Calculations on the reaction Ga(CH3)3(g) + H* → Ga(CH3)2* + CH4(g) (exchange with a surface group; the two bonds swap partners) at a surface Ge atom next to Ge on H-covered Si(001)-2×1 (2.36 nm² cell) with r²SCAN+rVV10 yield a TS bond length of the new Ga-Ge bond of 2.77 Å, a TS bond length of the new C-H bond of 1.58 Å, a TS bond length of the scissile Ga-C bond of 2.16 Å, a TS bond length of the scissile Ge-H bond of 1.87 Å and a lower limit for the imaginary reaction-coordinate frequency of the activated complex of 1055 1/cm.